First-principles data

At the r²SCAN level, Pb3Sn2S3Se2 [R3m] (pressure: 0.5 GPa) shows a volume per atom of 26.7 A^3/atom.

At the PET-OMat-S (machine-learned potential) level, Pb2Ge7Si3 [P3m1] (remark: without LO-TO splitting) shows a highest phonon wavenumber at q = 0 (without LO–TO splitting) of 416 cm^-1.

At the r²SCAN level, LaAu2Ge2 [I4/mmm] shows a ρ0 × λ (∥ c) of 14.78 10⁻¹⁶ Ω m².

At the HSE06 level, SrAu2AgAl2 [C2/m] shows a volume per atom of 21.4 A^3/atom.

According to r²SCAN, SnSiO4 [P-421m] has a volume per atom of 9.8 A^3/atom.

According to r²SCAN, Cs2TlCl3 [Immm] has a volume per atom of 39.5 A^3/atom.

According to r²SCAN, LaTaN2O [Pmc21] (remark: without LO-TO splitting) has a highest phonon wavenumber at q = 0 (without LO–TO splitting) of 925 cm^-1.

According to PBEsol, Ag2Cu2TiTe4 [I-42m] (remark: doubtful) has a static relative permittivity of 12.6.